DFT results

Rb₂WBr₄Cl₂ in C2/m, no. 12 | r²SCAN+U+rVV10 | nearest neighbours (W–Cl) 2.37 Å | nearest neighbours (W–Br) 2.57 Å | nearest neighbours (Rb–Cl) 3.40 Å
In₄SnSe₄ in Pa3̄, no. 205 | r²SCAN+rVV10 | nearest neighbours (In–Se) 2.61 Å | nearest neighbours (In–Sn) 2.81 Å
CaZn2Cl6 in C2/m | r²SCAN+rVV10 | nearest neighbours (Zn–Cl) 2.22 Å | nearest neighbours (Ca–Cl) 2.68 Å
CaScSn₂ in Amm2, no. 38 | r2SCAN | nearest neighbours (Sn–Sn) 2.94 Å | nearest neighbours (Ca–Sn) 3.04 Å | nearest neighbours (Sc–Sn) 3.11 Å
K₃Mg₂PaSe₆ in C2/m, no. 12 | r²SCAN+rVV10 | nearest neighbours (Mg–Se) 2.79 Å | nearest neighbours (Pa–Se) 2.79 Å | nearest neighbours (K–Se) 3.24 Å
Sc₂TaPt₉ in P4/mmm, no. 123 | r2SCAN | nearest neighbours (Pt–Pt) 2.77 Å | nearest neighbours (Ta–Pt) 2.77 Å | nearest neighbours (Sc–Pt) 2.78 Å
MnGeF₆ in P2₁/c, no. 14 | r²SCAN+U | nearest neighbours (Ge–F) 1.80 Å | nearest neighbours (Mn–F) 2.11 Å
Zr₂W₃Si₄ in P2₁/c, no. 14 | r2SCAN | nearest neighbours (Si–Si) 2.46 Å | nearest neighbours (W–Si) 2.49 Å | nearest neighbours (Zr–Si) 2.71 Å
BaAgAu₄ in F4̄3m, no. 216 | r2SCAN | nearest neighbours (Au–Au) 2.82 Å | nearest neighbours (Ag–Au) 3.33 Å | nearest neighbours (Ba–Au) 3.33 Å
NaBiSeS in R3m, no. 160 | r²SCAN+rVV10 | nearest neighbours (Bi–S) 2.85 Å | nearest neighbours (Na–S) 2.90 Å | nearest neighbours (Bi–Se) 2.92 Å
Cs4IrH6 in R-3c | r²SCAN+rVV10 | nearest neighbours (Ir–H) 1.69 Å | nearest neighbours (Cs–H) 3.06 Å
FrMgP in P4/nmm, no. 129 | r²SCAN+rVV10 | nearest neighbours (Mg–P) 2.63 Å | nearest neighbours (Fr–P) 3.63 Å